Calculated properties

| Compound | Space group | Method | Remark | Formation energy [eV per atom] |
|---|---|---|---|---|
| CaMg5SnGeO2 | Amm2 | GGA-PBEsol | - | -1.21 |
| Ga3Al3PSb5 | P3m1 | GGA-PBE | doubtful: it includes the strain energy of another functional's geometry | -0.17 |
| trigonal ordered Mg$_{0.5}$Cd$_{0.5}$S$_{0.5}$Se$_{0.5}$ | P3m1 | MACE-MPA-0 (machine-learned potential) | - | -0.98 |
| trigonal SrGaSnH | P3m1 | MACE-MPA-0 (machine-learned potential) | - | -0.49 |
| DyVCr11 | Imm2 | GGA-PBE | - | 0.18 |
| rhombohedral Li$_{16}$Sb$_{2}$N$_{8}$O | R$\bar{3}$ | GGA-PBE | - | -0.60 |
| monoclinic NaTlSb$_{2}$Se$_{4}$ | C2/m | PET-OMAD-S (machine-learned potential) | - | -0.48 |
| rhombohedral InSb$_{3}$Se$_{6}$ | R3m | vdW-DF-C09 | - | -0.36 |